Simulation summary

Within r²SCAN molecular dynamics, a recoil event initiated on the oxygen sublattice of InGaZnO₄ (indium gallium zinc oxide) (layered, Ga/Zn-ordered structure, axes b < a < c, bonded to 1 Ga and 3 In, 182-atom cell at 0 K, kicked about 3° off [100], 62° from pointing at a bonded neighbour, on a line that passes 0.9 Å from the In atom 3.9 Å ahead, one trajectory after a recoil of 14.3 eV) (remark: may be off, as a trajectory didn't conserve energy well) is found to have an E_kin of the PKA at 313.16 fs of 0.07 eV.